Simulation summary

PET-OMat-S (machine-learned potential) predicts that NiAg₂In (P3m1) (P = 6 GPa) has a cell volume per atom of 17 Å³ per atom. PBEsol predicts that PbSnTe₂ (P4/mmm) (+1.6% strain applied along the [001] axis) has a cell volume per atom of 33 Å³ per atom. LDA gives In2Al3NP4 (R3m) (at 2 GPa) a cell volume per atom of 19 Å³ per atom. CHGNet 0.3.0 (machine-learned potential) predicts that ordered Ge₀.₂Si₀.₈ (R3m) (-1.5% strain applied along the [112̄0] axis) has a cell volume per atom of 21 Å³ per atom. PET-OMat-S (machine-learned potential) gives NbZr₂O₆ (I4/mmm) (+3.6% equibiaxial strain in (110)) a cell volume per atom of 12 Å³ per atom. PET-OMAD-S (machine-learned potential) predicts that Y2Sc3N5 (C2/m) (-3% uniaxial strain along [100]) has a cell volume per atom of 12 Å³ per atom. PBEsol gives MgCdCu₂O₄ (P3m1) a cell volume per atom of 12 Å³ per atom. SevenNet-0 (machine-learned potential) predicts that ScCdInO₄ (R3m) (P = 5 GPa) has a cell volume per atom of 14 Å³ per atom.